1. the gas-phase ligand exchange SiH(CH3)3 + SiH2Cl2 → SiCl(CH3)3 + SiH3Cl: PBE0-D3(BJ)//ωB97X-D3(BJ) (remark: not checked against measurements) enthalpy barrier at 298 K with respect to the free reactants on the singlet potential energy surface 130.5 kJ mol⁻¹
2. SiO on Si-terminated Mo<sub>5</sub>Si<sub>3</sub>(110): rev-vdW-DF2 (remark: this method missed its lab check) adsorption energy E<sub>ads</sub> (negative = bound) -2.32 eV, E<sub>f</sub> [H<sub>2</sub>O(g)/SiH<sub>4</sub>(g)/H<sub>2</sub>(g) reference] -1.01 eV